First-principles data

Within PBE, a neutral vacancy on the tellurium sublattice (V<sub>Te</sub>) (next to 3 Ti) in TiSnS<sub>2</sub>Te<sub>2</sub> (space group P3m1, No. 156) (supercell size: 24 atoms, reference: pure elements) (remark: doubtful: it includes the strain energy of another functional's geometry) is found to have a formation enthalpy of 1.74 eV. Within r2SCAN, a neutral vacancy on the silicon sublattice (V<sub>Si</sub>) (next to 3 Ge and 1 Sn) in SnGeSi (space group P3m1, No. 156) (supercell size: 24 atoms, reference: pure elements) is found to have a formation enthalpy of 1.94 eV. Within SevenNet-l3i5 (machine-learned potential), a neutral In vacancy in LiIn (space group Pm-3m) (32-atom cell, In-rich) is found to have a formation enthalpy of 0.71 eV. A neutral vacancy on the mercury sublattice (V<sub>Hg</sub>) (next to 4 Te) in Hg<sub>3</sub>STe<sub>2</sub> (space group P3m1, No. 156) (supercell size: 24 atoms, reference: pure elements) was studied in LDA (remark: doubtful: it includes the strain energy of another functional's geometry), where its formation enthalpy equals 1.88 eV. Within PBE, a neutral ruthenium vacancy (V<sub>Ru</sub>) in hcp ruthenium (space group P6<sub>3</sub>/mmc, No. 194) (supercell size: 36 atoms, reference: pure elements) is found to have a formation enthalpy of 2.77 eV. Within PBE, a neutral vacancy on the oxygen sublattice (V<sub>O</sub>) (3-fold site) in ordered Hf<sub>0.75</sub>Ti<sub>0.25</sub>O<sub>2</sub> (space group P-43m, No. 215) (supercell size: 24 atoms, reference: pure elements) (remark: doubtful: it includes the strain energy of another functional's geometry) is found to have a formation enthalpy of 5.85 eV. A neutral bismuth antisite on the antimony site (Bi<sub>Sb</sub>) in a sheet of BiSbTe<sub>3</sub> (supercell size: 20 atoms, reference: pure elements) was studied in PBE, where its formation enthalpy equals -0.26 eV. Within SevenNet-l3i5+D3(BJ) (machine-learned potential), a neutral vacancy on the tantalum sublattice (V<sub>Ta</sub>) in monoclinic lanthanum tantalate (supercell size: 24 atoms, reference: pure elements) is found to have a formation enthalpy of 13.77 eV. A neutral titanium antisite on the tantalum site (Ti<sub>Ta</sub>) in TaTiSe<sub>4</sub> (space group P-6m2, No. 187) (supercell size: 24 atoms, reference: pure elements) was studied in optB88-vdW (remark: doubtful: it includes the strain energy of another functional's geometry), where its formation enthalpy equals -0.60 eV. Within PET-OMat-S (machine-learned potential), a neutral vacancy on the indium sublattice (V<sub>In</sub>) in InAlCTe (space group R3m, No. 160) (supercell size: 28 atoms, reference: pure elements) is found to have a formation enthalpy of 0.17 eV. Within r2SCAN, a neutral cadmium antisite on the zinc site (Cd<sub>Zn</sub>) in MgCd<sub>2</sub>ZnS<sub>4</sub> (space group Pm, No. 6) (supercell size: 32 atoms, reference: pure elements) is found to have a formation enthalpy of 0.18 eV. A neutral hydrogen interstitial (H<sub>i</sub>) in MoSi2-type Hf<sub>2</sub>Cu (Cu-rich chemical potentials, 27 atoms per supercell, biaxial ε<sub>∥</sub> = -0.8% in (001)) was studied in LDA (remark: doubtful: it includes the strain energy of another functional's geometry), where its formation enthalpy equals -0.66 eV. Within PBEsol, a neutral vacancy on the lanthanum sublattice (V<sub>La</sub>) in lanthanum yttrium oxide (LaYO<sub>3</sub>) (space group P2/m, No. 10) (supercell size: 30 atoms, reference: pure elements) is found to have a formation enthalpy of 11.17 eV. Within WC, a neutral vacancy on the tungsten sublattice (V<sub>W</sub>) (site 2 of 2) in Ta<sub>3</sub>W<sub>4</sub> (space group R3, No. 146) (in the tungsten-rich limit, using a cell of 35 atoms) (remark: doubtful: it includes the strain energy of another functional's geometry) is found to have a formation enthalpy of 4.17 eV. A neutral tin vacancy (V<sub>Sn</sub>) in alpha-tin (space group Fd-3m, No. 227) (supercell size: 32 atoms, reference: pure elements) was studied in PBEsol, where its formation enthalpy equals 1.83 eV. Experiment gives Sn (I41/amd) a vacancy formation energy of 0.5 eV (polycrystal, cast sample, positron annihilation). A neutral molybdenum antisite on the sulfur site (Mo<sub>S</sub>) (next to 2 Mo and 1 W) in a sheet of W<sub>2</sub>MoS<sub>6</sub> (supercell size: 27 atoms, reference: pure elements) was studied in PBE (remark: doubtful: it includes the strain energy of another functional's geometry), where its formation enthalpy equals 5.29 eV. A neutral N-on-Si antisite in ZnSiN2 (space group P3m1) (36-atom cell, from the pure elements) was studied in PBE, where its formation enthalpy equals 3.15 eV. Within PET-OMat-S+D3(BJ) (machine-learned potential), a neutral vacancy on the iodine sublattice (V<sub>I</sub>) (next to 1 Au and 2 Li) in LiAgAu<sub>2</sub>I<sub>8</sub> (space group P-1, No. 2) (supercell size: 24 atoms, reference: pure elements) is found to have a formation enthalpy of 1.42 eV. A neutral H vacancy in Ba3CaH8 (space group Pm-3m) (48-atom cell, from the pure elements) was studied in PBEsol+D3(BJ) (remark: doubtful: it includes the strain energy of another functional's geometry), where its formation enthalpy equals 0.24 eV. Within AM05, neutral interstitial magnesium (Mg<sub>i</sub>) in MgGaAlSe<sub>4</sub> (space group I-4, No. 82) (supercell size: 35 atoms, reference: pure elements) (remark: doubtful: it includes the strain energy of another functional's geometry) is found to have a formation enthalpy of 1.51 eV. Within MACE-MPA-0 (machine-learned potential), a neutral lithium interstitial (Li<sub>i</sub>) in cubic gallium arsenide (in the gallium-rich limit, using a cell of 32 atoms) is found to have a formation enthalpy of -0.20 eV. A neutral vacancy on the oxygen sublattice (V<sub>O</sub>) (site 1 of 2) in In<sub>2</sub>GaAlO<sub>6</sub> (space group R3, No. 146) (supercell size: 40 atoms, reference: pure elements) was studied in PBEsol, where its formation enthalpy equals 4.62 eV. Within LAK, a neutral Ge vacancy (site 3 of 4) in Ge7Si3 (space group Cm) (30-atom cell, Ge-rich) (remark: doubtful: it includes the strain energy of another functional's geometry) is found to have a formation enthalpy of 3.42 eV. Within LDA, a neutral selenium antisite on the tellurium site (Se<sub>Te</sub>) in ordered MoSe<sub>1.5</sub>Te<sub>0.5</sub> (space group P3m1, No. 156) (supercell size: 24 atoms, reference: pure elements) (remark: doubtful: it includes the strain energy of another functional's geometry) is found to have a formation enthalpy of -0.66 eV. Within LDA, a neutral gallium antisite on the indium site (Ga<sub>In</sub>) (next to 1 P and 3 Sb) in InGaPSb (space group R3m, No. 160) (supercell size: 32 atoms, reference: pure elements) (remark: doubtful: it includes the strain energy of another functional's geometry) is found to have a formation enthalpy of -0.30 eV. A neutral vacancy on the zirconium sublattice (V<sub>Zr</sub>) (next to 3 C and 3 N) in Zr<sub>3</sub>CN<sub>2</sub> (space group P-3m1, No. 164) (supercell size: 24 atoms, reference: pure elements) was studied in PBEsol, where its formation enthalpy equals 5.81 eV. Within WC, a neutral aluminum antisite on the phosphorus site (Al<sub>P</sub>) in GaAl<sub>2</sub>PAs<sub>2</sub> (space group P3m1, No. 156) (supercell size: 24 atoms, reference: pure elements) (remark: doubtful: it includes the strain energy of another functional's geometry) is found to have a formation enthalpy of 3.68 eV. Within SevenNet-0+D3(BJ) (machine-learned potential), a neutral Al-on-In antisite in In2AlGaP3As (space group Amm2) (32-atom cell, from the pure elements) is found to have a formation enthalpy of -0.76 eV. Within PBEsol, a neutral aluminum antisite on the copper site (Al<sub>Cu</sub>) in TiCuAl<sub>4</sub> (space group Cmmm, No. 65) (supercell size: 24 atoms, reference: pure elements) is found to have a formation enthalpy of 0.83 eV. Within PBEsol+D3, a neutral vacancy on the silicon sublattice (V<sub>Si</sub>) in ordered Sn<sub>0.5</sub>Si<sub>0.5</sub>O<sub>2</sub> (space group P-42<sub>1</sub>m, No. 113) (supercell size: 24 atoms, reference: pure elements) (remark: doubtful: it includes the strain energy of another functional's geometry) is found to have a formation enthalpy of 13.46 eV. A neutral vacancy on the tellurium sublattice (V<sub>Te</sub>) (next to 2 Hg and 2 Zn) in CdHg<sub>2</sub>Zn<sub>2</sub>Te<sub>5</sub> (space group Cm, No. 8) (supercell size: 30 atoms, reference: pure elements) was studied in PBE+D4 (remark: doubtful: it includes the strain energy of another functional's geometry), where its formation enthalpy equals 1.28 eV. Within WC, a neutral H interstitial (H_i) in ordered In0.5Ga0.5AlO3 (space group #8) (30-atom cell, μi = μi(pure element)) (remark: doubtful: it includes the strain energy of another functional's geometry) is found to have a formation enthalpy of 1.13 eV.